formula, case, theory, Wiberg bond order from iron to the ligand's phenolic O, Wiberg bond order from Fe to the ligand's phenolic OH, lowest Fe–O(H2O) WBI, highest WBI among the Fe–H2O bonds
aqueous [Fe(C6H5O2)(H2O)4]⁺, "octahedral, quintet, ligand bound by 1 phenolic O and 1 phenolic OH, protonated at coordinated phenolic O; ligand, in any protonation state: catecholate", ωB97M-V/SMD//B3LYP-D4 with no outer waters, 0.31, 0.10, 0.14, 0.16